First-principles data

Within SCAN, tetragonal In₄NSb₃ in P4̄m2 is found to have a DOS within ~0.4 eV of EF of 0.170 states/eV per atom.

The (010) face of orthorhombic PtSi (7.2 Å film) was studied in r2SCAN, where its DOS within ~0.4 eV of EF equals 0.363 states/eV per atom.

Within vdW-DF-C09, a neutral O vacancy (site 4 of 4) in tetragonal Nb₂HfBa₃O₉ in P4/mmm (30-atom cell) is found to have a DOS within ~0.4 eV of EF of 0.323 states/eV per atom.

hexagonal RhRu₃ in P6̄m2 (under -0.5% of biaxial strain in the (0001) plane) was studied in PBEsol, where its DOS within ~0.4 eV of EF equals 0.935 states/eV per atom.

orthorhombic VNbTi₂O₈ in C222 was studied in PBE, where its DOS within ~0.4 eV of EF equals 0.380 states/eV per atom, its spin polarization near the Fermi level equals 80.19 %, its max. atomic spin moment ms equals 1.589 μ_B and its ΔH_mix relative to TiVO₄ (I4̄m2) and TiNbO₄ (I4̄m2) equals -42.27 meV/atom.

Within PBE, trigonal Pb₃C₂Ge in P3m1 is found to have a DOS within ~0.4 eV of EF of 0.258 states/eV per atom.

Within PBE, W-site Mn in tetragonal WGeSi in I4mm (1 in 9) is found to have a DOS within ~0.4 eV of EF of 0.248 states/eV per atom, a spin polarization near the Fermi level of 13.61 %, a net spin magnetization integrated over the cell of 1.221 μ_B and a max. atomic spin moment ms of 1.359 μ_B.

Within LAK, Ti-site Mo in trigonal AlNbTiC in P3̄m1 (1 in 8) is found to have a DOS within ~0.4 eV of EF of 0.340 states/eV per atom.

Within WC, Si-site Ga (site 2 of 6) in monoclinic Si₆C₅Ge in Cm (16.7% Ga) is found to have a DOS within ~0.4 eV of EF of 0.088 states/eV per atom.

Within PBE, a neutral Si-on-Co antisite in Co2SiO4 in Fd-3m (28-atom cell) (remark: doubtful) is found to have a DOS within ~0.4 eV of EF of 0.412 states/eV per atom.

Within vdW-DF-cx, rhombohedral MoNbS₄ in R3m is found to have a DOS within ~0.4 eV of EF of 0.361 states/eV per atom.

A neutral Si vacancy (next to 1 Mo, 5 Si and 4 W) in orthorhombic MoW₃GeSi₇ in Amm2 (24-atom cell) was studied in PBE, where its DOS within ~0.4 eV of EF equals 0.339 states/eV per atom.